DFT results

1. H3PO4-aided aqueous reaction of water with the SiCN model cluster Si(NH2)3-NHCH3 that breaks the Si–N bond, associative attack at 1 molar etchant, with 3 more water molecules included explicitly: B3LYP-D4/C-PCM (remark: this method missed its lab check; probably overstates the barrier, as another protonated group would leave first; another path, with a much lower barrier, may be taken instead; ωB97M-V's Si-N barriers are far below those from measured etch rates) increase in Gibbs energy at 25 °C across the pair of points setting the barrier in ωB97M-V 32.7 kJ mol⁻¹
2. Si–Si bond cleavage in the silicon cluster model SiH2(SiH3)-SiH3 by HF with HCl in aqueous solution, 3 additional explicit water molecules, 1 M preassociated etchant, direct pathway without adduct formation: B3LYP-D4/C-PCM (remark: this method missed its lab check) increase in Gibbs energy at 25 °C across the pair of points setting the barrier in ωB97M-V 151.4 kJ mol⁻¹
3. aqueous cleavage of the Si-O bond of Si(OH)2-O in the ring Si(OH)2O(Si(OH)2O)3 (a cluster model of SiO2) by HF, associative attack at 1 molar etchant, with 3 more water molecules included explicitly: B3LYP-D4/C-PCM (remark: this method missed its lab check) increase in Gibbs energy at 25 °C across the pair of points setting the barrier in ωB97M-V 45.1 kJ mol⁻¹
4. cleavage of the Ge–Si bond by aqueous OH⁻ in the GeHF2-SiH3 cluster model of SiGe, associative attack at 1 molar etchant, with 3 more water molecules included explicitly: B3LYP-D4/C-PCM (remark: this method missed its lab check; rough, as its top isn't a saddle; ωB97M-V's barriers for Ge and SiGe are far above those from measured etch rates) increase in Gibbs energy at 25 °C across the pair of points setting the barrier in ωB97M-V 146.7 kJ mol⁻¹
5. Si–Si bond rupture in aqueous medium with HF as the etching species (silicon represented by the cluster SiH2(OH)–Si(OH)3), associative attack at 1 molar etchant, with 3 more water molecules included explicitly: B3LYP-D4/C-PCM (remark: this method missed its lab check) increase in Gibbs energy at 25 °C across the pair of points setting the barrier in ωB97M-V 92.3 kJ mol⁻¹
6. aqueous oxidation of the Si-H bond of Si(OSiH3)3-H (a cluster model of silicon's native oxide) by H2O2 with NH3, stepwise oxidation mechanism, with 3 additional explicit waters, etchant as a preformed complex at 1 M: B3LYP-D4/C-PCM (remark: this method missed its lab check) increase in Gibbs energy at 25 °C across the pair of points setting the barrier in ωB97M-V 79.0 kJ mol⁻¹
7. the aqueous cleavage of the Si-H bond of Si(SiH3)3-H (a cluster model of silicon) by H3PO4, 3 further explicit waters, etchant at 1 mol/L, direct path with no adduct: B3LYP-D4/C-PCM (remark: this method missed its lab check) increase in Gibbs energy at 25 °C across the pair of points setting the barrier in ωB97M-V 127.3 kJ mol⁻¹
8. aqueous cleavage of the Ge-H bond of GeH(GeH3)2-H (a cluster model of germanium) by water (helped by H3PO4), 1 M etchant, +3 explicit H2O, direct reaction, no adduct formed: B3LYP-D4/C-PCM (remark: this method missed its lab check; ωB97M-V's barriers for Ge and SiGe are far above those from measured etch rates) increase in Gibbs energy at 25 °C across the pair of points setting the barrier in ωB97M-V 147.7 kJ mol⁻¹
9. aqueous cleavage of the Si-N bond of Si(SiH3)(NH2)2-NHSiH3 (a cluster model of silicon-rich nitride) by F⁻, associative attack at 1 molar etchant, with 3 more water molecules included explicitly: B3LYP-D4/C-PCM (remark: this method missed its lab check; the vibrations don't confirm a saddle; ωB97M-V's Si-N barriers are far below those from measured etch rates) increase in Gibbs energy at 25 °C across the pair of points setting the barrier in ωB97M-V 88.9 kJ mol⁻¹
10. Si(OSiH3)3-OH + 2 HF reaction (aqueous, Si-O cleavage, SiO2 cluster model), 3 additional explicit water molecules, 1 M preassociated etchant, associative pathway: B3LYP-D4/C-PCM (remark: this method missed its lab check) increase in Gibbs energy at 25 °C across the pair of points setting the barrier in ωB97M-V 70.8 kJ mol⁻¹
11. aqueous-phase acidic hydrolysis of the silicon–nitrogen bond by H3O⁺ in silicon nitride modeled as the Si(OH)3-NHSiH3 cluster, associative attack at 1 molar etchant, with 3 more water molecules included explicitly: B3LYP-D4/C-PCM (remark: this method missed its lab check; ωB97M-V's Si-N barriers are far below those from measured etch rates) increase in Gibbs energy at 25 °C across the pair of points setting the barrier in ωB97M-V 51.9 kJ mol⁻¹
12. the aqueous cleavage of the Si-H bond of SiH(SiH3)2-H (a cluster model of silicon) by HO2⁻ (keeping its O-O bond), 3 further explicit waters, etchant at 1 mol/L, associative path: B3LYP-D4/C-PCM (remark: this method missed its lab check) increase in Gibbs energy at 25 °C across the pair of points setting the barrier in ωB97M-V 83.1 kJ mol⁻¹
13. the aqueous cleavage of the Si-O bond of Si(OH)2-O in the ring Si(OH)2O(SiH2O)2 (a cluster model of strained SiO2) by H3PO4, 3 further explicit waters, etchant at 1 mol/L, associative path: B3LYP-D4/C-PCM (remark: this method missed its lab check) increase in Gibbs energy at 25 °C across the pair of points setting the barrier in ωB97M-V 64.4 kJ mol⁻¹
14. the aqueous cleavage of the Zr-O bond of Zr(OH)3-OZr(OH)3 (a cluster model of ZrO2) by HO2⁻ (keeping its O-O bond), 3 further explicit waters, etchant at 1 mol/L, a path on which the metal first binds the new group: B3LYP-D4/C-PCM (remark: this method missed its lab check; the metal has fewer neighbors than in many solids, so may react far more easily than its film; the metal may hold too few waters; ωB97M-V's barriers on metals are below measured ones; forms with a further bridge, which can be much lower, were left out) increase in Gibbs energy at 25 °C across the pair of points setting the barrier in ωB97M-V 50.2 kJ mol⁻¹
15. H3O⁺-assisted Si–N scission of Si(OSiH3)2(OH)-NHSiH3 (SiON cluster model) by HF in water, 3 additional explicit water molecules, 1 M preassociated etchant, associative pathway: B3LYP-D4/C-PCM (remark: this method missed its lab check; ωB97M-V's Si-N barriers are far below those from measured etch rates) increase in Gibbs energy at 25 °C across the pair of points setting the barrier in ωB97M-V 33.2 kJ mol⁻¹
16. oxidation of SiH2(OH)–Ge(GeH3)3 (SiGe model cluster) at the Si–Ge bond by CH3COOOH(aq), 3 extra explicit H2O, [etchant] = 1 M, multistep oxidation pathway: B3LYP-D4/C-PCM (remark: this method missed its lab check; ωB97M-V's barriers for Ge and SiGe are far above those from measured etch rates) increase in Gibbs energy at 25 °C across the pair of points setting the barrier in ωB97M-V 60.3 kJ mol⁻¹
17. aqueous oxidation of the Si-H bond of Si-H at a corner of a ten-atom cage cut from silicon and capped with H, as on a (111) face (a cluster model of silicon) by HO2⁻, 3 extra explicit H2O, [etchant] = 1 M, multistep oxidation pathway: B3LYP-D4/C-PCM (remark: this method missed its lab check) increase in Gibbs energy at 25 °C across the pair of points setting the barrier in ωB97M-V 83.5 kJ mol⁻¹
18. the aqueous oxidation of the Si-Si bond of Si(OH)F-Si on an edge of a ten-atom cage cut from silicon and capped with H, as on a (100) face (a cluster model of silicon) by peracetic acid, 3 further explicit waters, etchant at 1 mol/L, multistep oxidation: B3LYP-D4/C-PCM (remark: this method missed its lab check) increase in Gibbs energy at 25 °C across the pair of points setting the barrier in ωB97M-V 62.9 kJ mol⁻¹
19. breaking of the Si-O bond in a cluster model of SiO2, Si(OSiH3)2(OH)-OSiH3, on reaction with NH3 in the aqueous phase, associative attack at 1 molar etchant, with 3 more water molecules included explicitly: B3LYP-D4/C-PCM (remark: this method missed its lab check) increase in Gibbs energy at 25 °C across the pair of points setting the barrier in ωB97M-V 126.7 kJ mol⁻¹
20. acid hydrolysis of the Si–C bond in the low-k organosilicate cluster model Si(OSiH3)(OH)2-CH3 by aqueous H3O⁺, 3 additional explicit water molecules, 1 M etchant, dissociative pathway: B3LYP-D4/C-PCM (remark: this method missed its lab check; probably too high, as the hydronium must stay beside the bond) increase in Gibbs energy at 25 °C across the pair of points setting the barrier in ωB97M-V 172.6 kJ mol⁻¹
21. breaking of the Ge-O bond in a cluster model of SiGe, GeH2(SiH3)-OH, on reaction with HCl in the aqueous phase, 3 additional explicit water molecules, 1 M preassociated etchant, associative pathway: B3LYP-D4/C-PCM (remark: this method missed its lab check) increase in Gibbs energy at 25 °C across the pair of points setting the barrier in ωB97M-V 24.6 kJ mol⁻¹
22. the aqueous cleavage of the Si-N bond of Si(NH2)F2-NH2 (a cluster model of silicon nitride) by HF2⁻, 3 further explicit waters, etchant at 1 mol/L, associative path: B3LYP-D4/C-PCM (remark: this method missed its lab check; ωB97M-V's Si-N barriers are far below those from measured etch rates) increase in Gibbs energy at 25 °C across the pair of points setting the barrier in ωB97M-V 39.5 kJ mol⁻¹
23. cleavage of the Y–O bond by aqueous OH⁻ in the YCl2(H2O)-OY(OH)2(H2O) cluster model of Y2O3, microsolvated by 3 additional H2O, c(etchant) = 1 mol/L, bond hydrolysis: B3LYP-D4/C-PCM (remark: this method missed its lab check; rough, as its top isn't a saddle; the metal has fewer neighbors than in many solids, so may react far more easily than its film; the metal may hold too few waters; ωB97M-V's barriers on metals are below measured ones; forms with a further bridge, which can be much lower, were left out) increase in Gibbs energy at 25 °C across the pair of points setting the barrier in ωB97M-V 45.7 kJ mol⁻¹
24. Si–Cl bond cleavage in SiCl(OH)2-Cl by HF in aqueous solution, associative attack at 1 molar etchant, with 3 more water molecules included explicitly: B3LYP-D4/C-PCM (remark: this method missed its lab check) increase in Gibbs energy at 25 °C across the pair of points setting the barrier in ωB97M-V 49.8 kJ mol⁻¹